Calculated properties

CdMnCl6 (cadmium manganese chloride) (#166) by r2SCAN+U+rVV10 => E_f -1.00 eV atom⁻¹
Ti9Zn2Al intermetallic (#123) by r²SCAN => Ti-3d N(EF) per eV per Ti atom 1.14, Zn-3d N(EF) per eV per Zn atom 0.020, Al-3p N(EF) per eV per Al atom 0.10
CaRu2SiP (#107) by r²SCAN => V/N 16.3 A^3/atom
FeNi2Al4 intermetallic (#166) by r²SCAN (remark: metallic, and in good metals electrons carry most of the heat) => Pugh's ductility index (B/G) 1.51, vl 7.16 km s⁻¹, vt 4.25 km s⁻¹, average sound velocity 4.70 km s⁻¹, Debye temperature θD 594 K, minimal lattice thermal conductivity (k_min) 1.6 W/mK